| crystal | symmetry | theory | result |
|---|---|---|---|
| tetragonal AlGaSb2 | I-42d, tetragonal | PET-MAD-S 1.6 (machine-learned potential) | θ_D from the mean sound velocity 253.9 K |
| monoclinic AgCdI3 | C2/m, monoclinic | r²SCAN | θ_D from the mean sound velocity 98.39 K |
| orthorhombic Cd3S4TeZn2 | Imm2, orthorhombic | GGA-PBEsol | θ_D from the mean sound velocity 238.1 K; hole eff. mass (directional harmonic avg.) 0.507 mₑ |
| orthorhombic Al2PdZr | Cmcm, orthorhombic | GGA-PBEsol | θ_D from the mean sound velocity 429.4 K |